Computed values

Formula	Space group	Method	Result	expt.
Sn6Fe6La	P6/mmm	r²SCAN	largest on-site spin moment (sphere-integrated) 2.85 Bohr magnetons; min E(other magnetic orders) − min E(altermagnetic orders) -273 meV per magnetic atom	-
LiFeAs2O7	C2	r2SCAN+U	largest on-site spin moment (sphere-integrated) 4.01 Bohr magnetons	ordered moment 4.28 μB (for Fe, incommensurate spiral structure, neutron powder diffraction)
V2TiS4	C2/m	r²SCAN	largest on-site spin moment (sphere-integrated) 1.92 Bohr magnetons	-
Mn2O5P	C2/c	r2SCAN+U	largest on-site spin moment (sphere-integrated) 4.22 Bohr magnetons; min E(other magnetic orders) − min E(altermagnetic orders) -0.2 meV per magnetic atom	-
Zr4NiZn3	P4/mmm	r²SCAN	largest on-site spin moment (sphere-integrated) 0.53 Bohr magnetons	-
SrMgVP2O8	P-1	r2SCAN+U	largest on-site spin moment (sphere-integrated) 2.21 Bohr magnetons	-
Mn4SrSb12	Im-3	r²SCAN	largest on-site spin moment (sphere-integrated) 3.66 Bohr magnetons; min E(other magnetic orders) − min E(altermagnetic orders) -45 meV per magnetic atom	-
SnIrRuMn	F-43m	r²SCAN	largest on-site spin moment (sphere-integrated) 3.91 Bohr magnetons	-